Relaxed structures from a DFT study of an O vacancy near the interface of HfO2 on Ga-terminated GaAs(001)

They can include metastable forms and reference structures, such as a clean host or a free molecule. Learned potentials proposed many of the starting structures, and made any amorphous part.

A periodic cell (As40Ga48H2Hf38O86, charge -1, net moment 1 μB), relaxed in r2SCAN:
214
Lattice="11.3358 0 0 0 11.3358 0 0.2078 -0.655 27.7449" pbc="T T T"
Ga 8.251 0.195 0.273
Ga 5.49 8.298 0.283
Ga 3.411 10.907 0.273
Ga 11.072 3.034 0.397
Ga 2.724 5.412 0.52
Ga 4.932 3.686 0.599
Ga 0.525 8.067 0.623
Ga 8.69 5.564 0.81
As 4.505 1.317 1.608
As 7.214 9.642 1.62
As 9.918 1.329 1.732
As 1.694 9.824 1.781
As 1.377 4.02 1.912
As 7.125 4.101 1.855
As 4.217 6.947 1.86
As 10.172 7.003 2.023
Ga 2.965 2.552 3.119
Ga 0.127 11.238 3.089
Ga 5.825 11.153 3.066
Ga 8.572 2.715 3.242
Ga 5.779 5.593 3.226
Ga 8.632 8.442 3.239
Ga 2.942 8.41 3.314
Ga 0.131 5.504 3.4
As 7.178 1.246 4.6
As 1.512 1.258 4.611
As 4.327 4.105 4.564
As 4.398 9.836 4.64
As 10.065 9.862 4.61
As 9.979 4.098 4.715
As 1.56 6.965 4.73
As 7.192 7.002 4.651
Ga 2.936 -0.132 6.046
Ga 8.626 -0.094 6.037
Ga 0.115 2.682 6.046
Ga 5.764 2.708 5.984
Ga 2.982 5.516 6.064
Ga 8.567 5.552 6.077
Ga 0.102 8.404 6.055
Ga 5.778 8.407 6.056
As 4.362 1.309 7.433
As 1.532 4.108 7.446
As 10.035 1.298 7.495
As 7.16 4.115 7.489
As 4.377 6.966 7.486
As 10.003 6.984 7.455
As 1.52 9.799 7.503
As 7.198 9.824 7.451
Ga 2.979 2.729 8.847
Ga 0.097 5.536 8.815
Ga 0.096 -0.12 8.924
Ga 5.776 -0.096 8.852
Ga 8.613 2.712 8.904
Ga 5.773 5.561 8.919
Ga 2.941 8.369 8.908
Ga 8.581 8.396 8.856
As 1.587 1.325 10.267
As 7.18 1.286 10.315
As 4.344 4.135 10.322
As 10.036 4.172 10.298
As 1.505 6.891 10.268
As 7.186 7.017 10.32
As 4.383 9.827 10.294
As 9.944 9.802 10.301
Ga 0.216 2.783 11.641
Ga 11.358 8.301 11.587
Ga 2.985 -0.074 11.707
Ga 5.78 2.722 11.711
Ga 8.616 5.609 11.706
Ga 8.493 -0.182 11.794
Ga 2.902 5.51 11.759
Ga 5.782 8.448 11.759
As 10.105 1.337 12.91
As 1.511 9.696 12.865
As 7.183 4.218 13.123
As 4.34 6.999 13.076
As 4.392 1.359 13.196
As 9.966 7.005 13.178
As 1.523 4.097 13.271
As 7.066 9.79 13.366
Ga 11.184 10.879 14.081
Ga 8.608 2.631 14.244
Ga 2.773 8.294 14.401
Ga 5.585 5.483 14.49
Ga 0.269 5.817 14.496
Ga 6.01 0.308 14.722
Ga 3.269 2.977 14.656
Ga 8.709 8.496 14.708
O 7.586 1.274 14.918
O 9.829 9.952 14.963
O 1.623 6.978 15.071
O 4.297 4.384 15.322
H 3.303 9.275 15.483
O 0.601 -0.149 15.747
O 9.056 2.975 16.037
O 3.138 2.01 16.182
O 5.942 6.084 16.203
O 11.113 5.426 16.267
O 8.21 7.799 16.382
O 5.851 0.799 16.531
O 10.873 8.095 16.503
O 5.467 9.095 16.802
Hf 1.685 0.906 17.049
Hf 7.856 1.459 17.019
Hf 10.501 10.173 16.966
O 0.772 2.749 17.139
Hf 1.365 6.98 17.135
O 3.434 7.243 17.142
O 8.782 -0.2 17.211
O 3.362 -0.225 17.273
Hf 10.414 3.81 17.287
Hf 4.226 5.25 17.268
Hf 6.403 7.582 17.496
O 2.195 5.124 17.624
O 1.638 8.972 17.764
Hf 3.733 9.238 17.823
Hf 9.704 7.331 17.918
Hf 4.582 1.424 17.997
O 11.391 0.27 18.201
O 4.084 3.488 18.29
O 9.249 5.308 18.297
O 6.597 2.056 18.605
O 9.208 2.324 18.551
O 5.321 6.108 18.714
O 10.296 9.154 18.764
Hf 1.976 3.553 18.872
O 0.183 6.914 18.873
O 7.898 7.832 18.917
O 2.473 1.544 18.977
O 11.268 3.866 19.198
O 4.985 8.516 19.328
O 4.954 0.1 19.406
Hf 0.881 8.967 19.681
Hf 10.593 1.14 19.85
O 2.518 7.347 20.048
O 2.72 10.082 20.014
Hf 9.626 4.721 20.189
Hf 7.654 2.136 20.314
O 8.828 0.463 20.428
Hf 4.491 6.788 20.544
O 2.281 4.604 20.576
O 0.22 10.745 20.674
O 7.712 4.146 20.806
Hf 4.88 10.026 20.791
Hf 7.944 8.075 20.864
Hf 2.304 0.435 21.133
O 0.794 1.885 21.061
O 9.717 2.76 21.085
O 9.267 6.544 21.093
O 5.032 4.803 21.267
O 6.431 6.86 21.32
O 6.779 9.71 21.275
Hf 1.443 6.392 21.51
O 0.447 8.183 21.53
O 11.149 5.096 21.552
O 9.261 9.409 21.648
O 3.515 2.175 21.699
O 6.742 1.166 21.82
O 4.367 8.374 21.955
O 4.12 -0.098 22.185
Hf 3.428 4.065 22.22
Hf 8.071 -0.368 22.287
Hf 6.692 5.042 22.385
O 3.229 6.233 22.423
Hf 11.249 3.139 22.46
Hf 11.079 9.88 22.652
O 1.613 10.778 22.764
Hf 10.049 6.332 23.106
O 9.883 0.185 23.194
O 1.65 3.875 23.204
O 7.981 6.36 23.323
Hf 4.685 1.431 23.399
O 6.406 3.147 23.426
O 0.7 6.432 23.539
O 9.891 4.261 23.564
O 10.14 8.343 23.756
Hf 4.13 7.7 23.85
O 0.273 1.991 24.035
O 5.558 5.676 24.01
O 3.948 3.403 24.143
O 7.592 10.284 24.069
O 2.973 1.12 24.507
O 2.277 8.335 24.537
O 4.349 9.828 24.459
O 6.01 8.027 24.594
O 11.512 10.248 24.811
Hf 2.391 10.396 24.751
O 5.946 0.811 24.888
Hf 1.913 2.909 25.064
Hf 10.517 0.719 25.191
Hf 7.099 2.536 25.172
O 3.344 6.198 25.196
O 9.66 6.329 25.294
Hf 7.394 6.588 25.291
Hf 6.16 9.869 25.338
O 9.069 2.147 25.405
O 7.779 4.489 25.44
Hf 1.401 6.543 25.463
Hf 9.863 4.292 25.611
O 0.583 4.589 25.555
Hf 4.715 4.769 25.639
Hf 9.962 8.759 25.672
O 8.02 8.375 26.111
O 0.511 1.791 26.454
O 5.735 3.142 26.488
O 3.025 3.89 26.517
O 9.602 10.637 26.494
O 11.493 7.881 26.605
O 5.856 6.253 26.69
O 2.52 10.638 26.657
O 5.093 9.246 27.197
H 8.31 5.88 27.459
O 1.869 6.197 27.543
O 10.058 3.729 27.587

A periodic cell (As40Ga48H2Hf38O86), relaxed in r2SCAN:
214
Lattice="11.3358 0 0 0 11.3358 0 0.2078 -0.655 27.7449" pbc="T T T"
Ga 8.11 0.522 0.218
Ga 3.39 10.867 0.237
Ga 6.19 2.48 0.321
Ga 5.541 8.324 0.268
Ga 11.055 3.023 0.399
Ga 2.51 5.558 0.486
Ga 0.394 8.174 0.598
Ga 8.701 5.551 0.792
As 7.223 9.766 1.542
As 4.425 1.303 1.611
As 9.916 1.323 1.731
As 4.221 6.877 1.754
As 1.686 9.821 1.776
As 1.353 4.048 1.9
As 7.164 4.099 1.909
As 10.13 7.024 2.019
Ga 2.96 2.64 3.126
Ga 0.127 11.241 3.088
Ga 5.809 11.155 3.061
Ga 5.709 5.559 3.202
Ga 8.59 8.503 3.184
Ga 8.614 2.702 3.283
Ga 2.923 8.333 3.257
Ga 0.111 5.532 3.402
As 7.171 1.241 4.596
As 1.523 1.274 4.575
As 4.326 4.103 4.595
As 7.173 6.997 4.572
As 4.378 9.796 4.576
As 10.056 9.861 4.591
As 9.99 4.11 4.722
As 1.552 6.959 4.73
Ga 8.622 -0.103 6.033
Ga 0.126 2.683 6.044
Ga 5.775 2.693 6.001
Ga 8.551 5.569 6.049
Ga 0.091 8.412 6.047
Ga 5.772 8.392 6.016
Ga 2.935 11.186 6.004
Ga 2.969 5.521 6.083
As 4.357 1.284 7.412
As 9.996 6.982 7.436
As 7.192 9.804 7.424
As 10.036 1.294 7.477
As 1.532 4.1 7.451
As 7.163 4.124 7.474
As 4.38 6.97 7.473
As 1.519 9.802 7.482
Ga 5.777 -0.114 8.839
Ga 2.981 2.709 8.841
Ga 0.089 5.534 8.811
Ga 8.578 8.39 8.847
Ga 0.097 -0.122 8.915
Ga 8.616 2.713 8.892
Ga 5.771 5.56 8.914
Ga 2.941 8.372 8.898
As 1.588 1.314 10.262
As 7.184 1.275 10.294
As 4.348 4.122 10.308
As 10.035 4.165 10.29
As 1.508 6.888 10.253
As 7.186 7.013 10.313
As 4.386 9.818 10.288
As 9.946 9.795 10.286
Ga 0.216 2.774 11.636
Ga 11.364 8.298 11.579
Ga 2.992 -0.082 11.706
Ga 5.786 2.707 11.7
Ga 2.904 5.501 11.749
Ga 8.614 5.602 11.699
Ga 8.499 -0.187 11.786
Ga 5.787 8.444 11.761
As 10.11 1.325 12.906
As 1.518 9.689 12.862
As 7.188 4.201 13.109
As 4.346 6.986 13.073
As 4.402 1.344 13.192
As 9.974 6.994 13.164
As 1.528 4.084 13.261
As 7.077 9.787 13.363
Ga 11.202 10.878 14.088
Ga 8.62 2.625 14.242
Ga 2.772 8.275 14.395
Ga 5.583 5.451 14.478
Ga 0.273 5.803 14.488
Ga 6.016 0.298 14.735
Ga 3.267 2.952 14.653
Ga 8.73 8.489 14.693
O 7.578 1.286 14.922
O 9.848 9.942 14.962
O 1.619 6.969 15.064
O 4.286 4.367 15.315
H 3.288 9.27 15.484
O 0.62 -0.154 15.757
O 9.084 2.962 16.032
O 3.149 1.981 16.177
O 5.963 6.03 16.193
O 11.137 5.41 16.267
O 8.233 7.767 16.358
O 10.884 8.084 16.506
O 5.869 0.765 16.553
O 5.493 9.044 16.745
Hf 7.872 1.453 17.016
Hf 10.516 10.165 16.967
Hf 1.707 0.892 17.07
Hf 1.365 6.953 17.132
O 3.436 7.205 17.092
O 8.8 -0.206 17.208
O 0.792 2.733 17.17
O 3.39 -0.241 17.323
Hf 10.435 3.798 17.293
Hf 4.231 5.222 17.264
Hf 6.439 7.543 17.45
O 2.205 5.111 17.662
Hf 3.753 9.188 17.742
O 1.657 8.943 17.77
Hf 9.72 7.324 17.922
Hf 4.604 1.42 18.023
O 11.41 0.248 18.215
O 4.092 3.473 18.301
O 9.257 5.299 18.293
O 6.619 2.066 18.596
O 9.23 2.32 18.551
O 5.321 6.119 18.699
O 10.308 9.145 18.767
Hf 1.985 3.544 18.915
O 0.189 6.901 18.88
O 7.9 7.827 18.896
O 2.481 1.537 19.006
O 11.277 3.871 19.212
O 4.95 8.54 19.305
O 4.958 0.189 19.508
Hf 0.893 8.966 19.683
Hf 10.601 1.138 19.848
O 2.516 7.332 20.055
O 2.71 10.086 20.059
Hf 9.624 4.719 20.187
Hf 7.665 2.132 20.313
O 8.837 0.455 20.417
Hf 4.487 6.792 20.525
O 2.289 4.58 20.633
O 0.219 10.746 20.688
O 7.708 4.143 20.819
Hf 7.935 8.081 20.84
Hf 4.85 10.024 20.786
Hf 2.302 0.441 21.148
O 0.799 1.892 21.066
O 9.722 2.762 21.092
O 9.26 6.549 21.083
O 5.003 4.821 21.257
O 6.427 6.858 21.302
O 6.766 9.713 21.254
Hf 1.438 6.383 21.509
O 0.447 8.18 21.537
O 11.141 5.103 21.554
O 9.261 9.4 21.633
O 6.784 1.178 21.836
O 3.503 2.192 21.774
O 4.37 8.358 21.966
O 4.107 -0.11 22.215
Hf 8.068 -0.375 22.267
Hf 3.448 4.087 22.301
Hf 6.666 5.046 22.367
Hf 11.268 3.153 22.455
O 3.209 6.236 22.455
Hf 11.067 9.878 22.645
O 1.593 10.782 22.788
Hf 10.027 6.349 23.093
O 9.88 0.195 23.183
O 1.653 3.901 23.244
O 7.961 6.349 23.305
Hf 4.641 1.41 23.43
O 6.307 3.146 23.404
O 0.673 6.434 23.546
O 9.906 4.275 23.564
O 10.113 8.355 23.771
Hf 4.121 7.658 23.852
O 0.304 2.015 24.044
O 5.525 5.644 24.03
O 7.611 10.24 24.049
O 3.908 3.398 24.261
O 4.33 9.803 24.468
O 2.955 1.109 24.553
O 6.002 8.004 24.555
O 2.267 8.313 24.551
Hf 2.381 10.391 24.747
O 11.475 10.264 24.837
O 5.961 0.777 24.868
Hf 7.114 2.517 25.098
Hf 1.901 2.941 25.113
Hf 10.519 0.743 25.166
O 9.082 2.189 25.336
O 3.329 6.141 25.252
O 9.616 6.32 25.287
Hf 7.378 6.574 25.263
Hf 6.162 9.84 25.299
O 7.737 4.474 25.403
Hf 1.378 6.598 25.44
Hf 9.851 4.306 25.595
O 0.602 4.589 25.6
Hf 4.742 4.725 25.729
Hf 9.875 8.852 25.663
O 7.953 8.383 26.112
O 9.444 -0.58 26.452
O 0.509 1.795 26.466
O 5.856 3.005 26.601
O 11.395 7.948 26.58
O 3.113 3.888 26.688
O 5.867 6.243 26.698
O 2.47 10.614 26.66
O 5.088 9.251 27.177
H 8.281 5.832 27.442
O 1.75 6.306 27.53
O 10.044 3.713 27.574

A periodic cell (As40Ga48H2Hf38O86, charge +1, net moment 1 μB), relaxed in r2SCAN:
214
Lattice="11.3358 0 0 0 11.3358 0 0.2078 -0.655 27.7449" pbc="T T T"
Ga 5.493 8.301 0.221
Ga 3.386 10.881 0.227
Ga 11.1 3.075 0.369
Ga 2.546 5.546 0.475
Ga 5.221 3.435 0.598
Ga 0.435 8.162 0.597
Ga 8.731 11.212 0.569
Ga 8.717 5.588 0.801
As 4.451 1.283 1.616
As 7.212 9.634 1.638
As 10.063 1.391 1.832
As 4.252 6.878 1.779
As 1.712 9.818 1.784
As 1.392 4.043 1.909
As 7.194 4.128 1.911
As 10.174 7.02 2.035
Ga 2.982 2.599 3.146
Ga 5.844 11.183 3.103
Ga 0.22 11.219 3.176
Ga 8.588 2.697 3.315
Ga 5.777 5.582 3.25
Ga 2.954 8.342 3.271
Ga 8.657 8.438 3.286
Ga 0.145 5.52 3.412
As 7.191 1.237 4.636
As 1.566 1.281 4.641
As 4.347 4.106 4.589
As 4.407 9.798 4.596
As 10.093 9.863 4.632
As 10.005 4.108 4.726
As 1.581 6.957 4.736
As 7.198 7 4.651
Ga 5.779 2.709 6.023
Ga 8.651 -0.106 6.073
Ga 0.134 2.687 6.074
Ga 2.995 5.517 6.09
Ga 8.583 5.554 6.093
Ga 0.13 8.398 6.077
Ga 5.789 8.406 6.063
Ga 2.976 11.183 6.05
As 4.386 1.289 7.44
As 10.056 1.296 7.504
As 1.552 4.105 7.46
As 7.181 4.117 7.497
As 4.396 6.965 7.489
As 10.025 6.979 7.459
As 1.547 9.796 7.504
As 7.214 9.811 7.454
Ga 0.114 5.53 8.831
Ga 0.119 -0.126 8.934
Ga 5.8 -0.11 8.869
Ga 2.995 2.712 8.857
Ga 8.631 2.708 8.918
Ga 5.787 5.558 8.932
Ga 2.962 8.364 8.921
Ga 8.6 8.386 8.866
As 1.604 1.314 10.273
As 7.202 1.275 10.316
As 4.361 4.122 10.321
As 10.053 4.163 10.3
As 1.528 6.885 10.27
As 7.2 7.012 10.321
As 4.403 9.817 10.3
As 9.964 9.794 10.297
Ga 0.229 2.771 11.646
Ga 11.38 8.295 11.586
Ga 3.005 -0.084 11.713
Ga 5.794 2.703 11.713
Ga 8.628 5.599 11.702
Ga 8.515 -0.192 11.8
Ga 2.919 5.498 11.765
Ga 5.801 8.441 11.77
As 10.125 1.321 12.912
As 1.532 9.688 12.865
As 7.202 4.197 13.105
As 4.363 6.983 13.082
As 4.408 1.339 13.199
As 9.986 6.992 13.159
As 1.537 4.081 13.268
As 7.088 9.785 13.367
Ga 11.216 10.874 14.089
Ga 8.624 2.617 14.236
Ga 2.78 8.267 14.392
Ga 5.597 5.435 14.472
Ga 0.278 5.8 14.483
Ga 6.018 0.288 14.737
Ga 3.27 2.945 14.657
Ga 8.744 8.486 14.68
O 7.575 1.285 14.918
O 9.854 9.944 14.958
O 1.615 6.975 15.058
O 4.294 4.359 15.311
H 3.288 9.285 15.473
O 0.625 -0.158 15.761
O 9.08 2.96 16.026
O 3.148 1.984 16.19
O 5.982 6.007 16.187
O 11.136 5.416 16.263
O 8.25 7.754 16.342
O 10.891 8.089 16.509
O 5.866 0.758 16.556
O 5.516 9.027 16.694
Hf 7.864 1.456 17.009
Hf 10.509 10.172 16.962
Hf 1.704 0.89 17.076
Hf 1.363 6.957 17.125
O 3.437 7.197 17.051
O 8.794 -0.203 17.209
O 0.783 2.734 17.16
O 3.394 -0.238 17.339
Hf 10.424 3.804 17.277
Hf 4.233 5.223 17.251
Hf 6.463 7.533 17.415
O 2.204 5.116 17.64
Hf 3.77 9.177 17.668
O 1.671 8.945 17.763
Hf 9.726 7.329 17.921
Hf 4.598 1.439 18.017
O 11.401 0.253 18.216
O 4.084 3.485 18.302
O 9.243 5.306 18.275
O 6.608 2.088 18.578
O 9.212 2.326 18.55
O 5.317 6.145 18.682
O 10.309 9.153 18.763
Hf 1.965 3.548 18.882
O 0.189 6.899 18.885
O 7.897 7.847 18.879
O 2.463 1.548 19.008
O 11.256 3.871 19.2
O 4.923 8.58 19.277
O 4.95 0.254 19.541
Hf 0.898 8.993 19.668
Hf 10.575 1.147 19.841
O 2.508 7.346 20.028
O 2.688 10.115 20.089
Hf 9.602 4.72 20.164
Hf 7.631 2.139 20.304
O 8.805 0.469 20.421
Hf 4.473 6.82 20.493
O 2.244 4.588 20.606
O 0.195 10.761 20.686
O 7.68 4.154 20.787
Hf 7.922 8.108 20.818
Hf 4.825 10.056 20.765
O 0.766 1.901 21.069
O 9.686 2.771 21.088
O 9.24 6.561 21.064
Hf 2.285 0.468 21.151
O 4.973 4.839 21.231
O 6.415 6.879 21.279
O 6.739 9.725 21.27
O 11.108 5.098 21.549
Hf 1.409 6.399 21.466
O 0.443 8.204 21.518
O 9.236 9.429 21.622
O 3.503 2.198 21.756
O 6.747 1.196 21.85
O 4.347 8.377 21.937
O 4.092 -0.101 22.231
Hf 3.402 4.1 22.247
Hf 8.041 -0.356 22.268
Hf 6.644 5.064 22.321
O 3.171 6.252 22.426
Hf 11.223 3.148 22.452
Hf 11.048 9.894 22.621
O 1.558 -0.51 22.8
Hf 10.01 6.335 23.059
O 9.86 0.219 23.181
O 1.62 3.877 23.227
O 7.949 6.334 23.291
Hf 4.644 1.431 23.411
O 6.33 3.183 23.416
O 0.652 6.432 23.521
O 9.874 4.272 23.579
O 10.094 8.341 23.712
Hf 4.09 7.696 23.809
O 5.501 5.689 23.979
O 0.247 2.016 24.061
O 7.628 10.292 24.086
O 3.891 3.426 24.204
O 2.947 1.134 24.545
O 5.992 8.03 24.508
O 2.227 8.344 24.505
O 4.308 9.818 24.472
Hf 2.36 10.407 24.733
O 11.42 10.25 24.832
O 5.946 0.82 24.909
Hf 7.076 2.563 25.124
Hf 1.885 2.936 25.085
Hf 10.478 0.74 25.159
O 3.294 6.199 25.211
Hf 7.356 6.591 25.232
O 9.609 6.366 25.286
Hf 6.15 9.841 25.283
O 9.027 2.161 25.405
O 7.745 4.508 25.438
Hf 1.347 6.604 25.414
Hf 9.836 4.331 25.601
O 0.575 4.611 25.587
Hf 4.681 4.787 25.629
Hf 9.88 8.767 25.611
O 7.935 8.387 26.099
O 0.497 1.786 26.458
O 5.742 3.148 26.526
O 3.062 3.909 26.628
O 11.405 7.933 26.582
O 9.502 10.646 26.567
O 5.836 6.271 26.651
O 2.461 10.613 26.654
O 5.123 9.278 27.187
H 8.285 5.875 27.47
O 1.785 6.304 27.52
O 10.051 3.733 27.582

A periodic cell (As40Ga48H2Hf38O86, charge +1, net moment 1 μB), relaxed in r2SCAN:
214
Lattice="11.3358 0 0 0 11.3358 0 0.2078 -0.655 27.7449" pbc="T T T"
Ga 8.111 0.524 0.203
Ga 5.543 8.319 0.249
Ga 3.391 10.864 0.218
Ga 6.191 2.476 0.305
Ga 11.052 3.025 0.384
Ga 2.509 5.553 0.47
Ga 0.392 8.173 0.584
Ga 8.696 5.551 0.778
As 7.221 9.764 1.529
As 4.425 1.3 1.598
As 9.914 1.326 1.722
As 4.22 6.876 1.741
As 1.686 9.82 1.763
As 1.35 4.049 1.89
As 7.163 4.096 1.898
As 10.128 7.022 2.008
Ga 5.808 11.152 3.044
Ga 2.959 2.638 3.107
Ga 0.126 11.241 3.069
Ga 5.707 5.558 3.186
Ga 2.922 8.331 3.24
Ga 8.586 8.504 3.168
Ga 8.613 2.702 3.271
Ga 0.11 5.532 3.388
As 7.168 1.24 4.581
As 1.521 1.273 4.559
As 4.323 4.102 4.579
As 7.17 6.998 4.557
As 4.376 9.795 4.559
As 10.052 9.861 4.574
As 9.988 4.111 4.709
As 1.55 6.959 4.716
Ga 8.619 -0.105 6.021
Ga 0.124 2.68 6.032
Ga 5.772 2.693 5.989
Ga 8.547 5.57 6.037
Ga 0.086 8.413 6.035
Ga 5.768 8.391 6.005
Ga 2.933 11.186 5.991
Ga 2.967 5.518 6.07
As 4.354 1.284 7.396
As 1.528 4.1 7.436
As 9.991 6.984 7.42
As 7.187 9.804 7.409
As 10.031 1.294 7.463
As 7.159 4.125 7.458
As 4.375 6.969 7.457
As 1.515 9.803 7.465
Ga 5.773 -0.112 8.836
Ga 2.978 2.708 8.836
Ga 0.084 5.535 8.805
Ga 8.572 8.389 8.842
Ga 0.092 -0.123 8.909
Ga 8.611 2.713 8.887
Ga 5.768 5.56 8.908
Ga 2.938 8.373 8.891
As 1.582 1.313 10.249
As 1.504 6.891 10.238
As 7.18 1.278 10.283
As 4.343 4.122 10.293
As 10.029 4.166 10.278
As 7.179 7.012 10.301
As 4.381 9.819 10.274
As 9.938 9.798 10.272
Ga 0.211 2.774 11.634
Ga 11.356 8.299 11.583
Ga 2.984 -0.084 11.704
Ga 5.78 2.708 11.708
Ga 2.901 5.505 11.747
Ga 8.606 5.598 11.7
Ga 8.492 -0.186 11.79
Ga 5.781 8.444 11.76
As 10.104 1.325 12.897
As 1.513 9.687 12.852
As 7.18 4.204 13.108
As 4.337 6.99 13.061
As 4.393 1.34 13.18
As 1.526 4.089 13.243
As 9.966 6.994 13.155
As 7.074 9.787 13.352
Ga 11.195 10.875 14.086
Ga 8.612 2.622 14.244
Ga 2.771 8.282 14.405
Ga 5.576 5.466 14.483
Ga 0.271 5.808 14.491
Ga 6.007 0.298 14.742
Ga 3.263 2.96 14.655
Ga 8.726 8.484 14.713
O 7.573 1.278 14.91
O 9.841 9.939 14.95
O 1.615 6.974 15.057
O 4.28 4.375 15.304
H 3.3 9.285 15.467
O 0.613 -0.157 15.746
O 9.075 2.96 16.026
O 3.143 1.978 16.161
O 5.942 6.057 16.19
O 11.133 5.403 16.253
O 8.21 7.778 16.365
O 5.861 0.773 16.546
O 10.863 8.077 16.497
O 5.463 9.069 16.773
Hf 7.868 1.451 17.018
Hf 10.511 10.162 16.967
Hf 1.698 0.893 17.061
Hf 1.356 6.958 17.133
O 3.424 7.223 17.106
O 8.793 -0.21 17.195
O 0.791 2.735 17.154
O 3.381 -0.238 17.304
Hf 10.431 3.793 17.288
Hf 4.22 5.231 17.263
Hf 6.408 7.564 17.471
O 2.196 5.116 17.652
O 1.634 8.954 17.758
Hf 3.729 9.207 17.793
Hf 9.702 7.323 17.923
Hf 4.596 1.415 18.021
O 11.401 0.252 18.203
O 4.085 3.473 18.285
O 9.257 5.296 18.286
O 9.225 2.315 18.541
O 6.613 2.052 18.598
O 5.312 6.11 18.698
O 10.298 9.145 18.762
Hf 1.983 3.543 18.905
O 0.18 6.903 18.871
O 7.889 7.829 18.9
O 2.48 1.534 18.995
O 11.275 3.864 19.203
O 4.969 8.524 19.316
O 4.951 0.156 19.483
Hf 0.882 8.959 19.679
Hf 10.598 1.134 19.846
O 2.512 7.33 20.044
O 2.716 10.072 20.024
Hf 9.623 4.715 20.182
Hf 7.662 2.127 20.313
O 8.835 0.45 20.413
Hf 4.484 6.782 20.528
O 2.291 4.578 20.621
O 0.224 10.74 20.676
O 7.709 4.138 20.813
Hf 7.933 8.074 20.846
Hf 4.863 10.014 20.792
Hf 2.304 0.43 21.131
O 0.802 1.883 21.059
O 9.723 2.756 21.084
O 9.262 6.545 21.073
O 5.006 4.811 21.251
O 6.422 6.852 21.302
O 6.769 9.705 21.273
O 11.144 5.098 21.545
Hf 1.44 6.378 21.504
O 0.443 8.172 21.532
O 9.263 9.397 21.629
O 6.777 1.167 21.831
O 3.502 2.182 21.76
O 4.362 8.354 21.963
O 4.104 -0.116 22.203
Hf 8.075 -0.378 22.269
Hf 3.447 4.076 22.288
Hf 11.271 3.147 22.446
Hf 6.668 5.039 22.361
O 3.213 6.229 22.446
Hf 11.069 9.872 22.641
O 1.598 10.771 22.774
Hf 10.03 6.345 23.084
O 9.889 0.197 23.172
O 1.655 3.897 23.234
O 7.965 6.347 23.294
Hf 4.643 1.404 23.419
O 6.311 3.142 23.395
O 0.676 6.428 23.538
O 9.907 4.27 23.552
Hf 4.125 7.651 23.847
O 10.115 8.348 23.765
O 0.308 2.012 24.038
O 5.53 5.643 24.026
O 7.634 10.24 24.058
O 3.912 3.392 24.25
O 2.957 1.103 24.542
O 6.009 8.003 24.543
O 2.272 8.308 24.546
O 4.334 9.8 24.46
Hf 2.385 10.386 24.735
O 11.476 10.26 24.826
O 5.964 0.772 24.857
Hf 7.118 2.512 25.087
Hf 1.905 2.936 25.102
Hf 10.523 0.739 25.155
O 3.33 6.132 25.245
O 9.084 2.183 25.328
O 9.616 6.313 25.28
Hf 7.381 6.569 25.252
Hf 6.167 9.838 25.289
O 7.739 4.47 25.399
Hf 1.379 6.594 25.43
Hf 9.856 4.3 25.58
O 0.606 4.584 25.594
Hf 4.745 4.719 25.717
Hf 9.871 8.85 25.655
O 7.953 8.376 26.113
O 9.449 -0.582 26.451
O 0.51 1.792 26.46
O 5.859 2.996 26.594
O 11.393 7.944 26.572
O 3.117 3.88 26.682
O 5.867 6.24 26.69
O 2.466 10.61 26.65
O 5.092 9.25 27.17
H 8.267 5.841 27.446
O 1.752 6.305 27.524
O 10.04 3.714 27.567
